Computed values

formula	system	functional	remark	result
the aqueous cleavage of the Si-O bond of Si(NH2)(OH)2-OSiH3 (a cluster model of silicon oxynitride) by HF	3 further explicit waters, etchant at 1 mol/L, associative path	PBE0-D3(BJ)/SMD//B3LYP-D4	this method missed its lab check	relative Gibbs energy of the pre-reactive complex (25 °C, separated reactants as zero) -2.6 kJ mol⁻¹; G(TS1) − G(separated reactants) for Si–F formation at 25 °C 14.9 kJ mol⁻¹; Gibbs free energy of the first intermediate (adduct) relative to the separated reactants at 25 °C -39.9 kJ mol⁻¹; ΔG of TS2 vs. separated reactants (Si–O formation, 25 °C) 10.3 kJ mol⁻¹; Gibbs energy ΔG of the 2nd intermediate (addition complex) relative to the infinitely separated reactants at 25 °C 4.8 kJ mol⁻¹; Gibbs free energy change at 25 °C from the separated reactants to the third transition state (3 H transfers) 33.9 kJ mol⁻¹
aqueous-phase scission of the hafnium–oxygen bond in Hf(OH)3-OHf(OH)3 (a molecular model for HfO2) by HBr	via initial addition of the incoming ligand to the metal, 1 M etchant as a preformed complex, 3 added explicit waters	r2SCAN-D4/SMD//B3LYP-D4	this method missed its lab check; includes the metal's uptake of water; the metal may hold too few waters; forms with a further bridge, which can be much lower, were left out	relative Gibbs energy of the pre-reactive complex (25 °C, separated reactants as zero) -99.7 kJ mol⁻¹; G(TS1) − G(separated reactants) for Hf–Br formation at 25 °C -75.5 kJ mol⁻¹; Gibbs free energy of the intermediate (bond intact, new non-water ligand on the metal) relative to the separated reactants at 25 °C -116.4 kJ mol⁻¹; G(TS2) − G(separated reactants) for the Hf–O bond-breaking step at 25 °C -66.3 kJ mol⁻¹; G(product complex) − G(separated reactants) at 25 °C -82.8 kJ mol⁻¹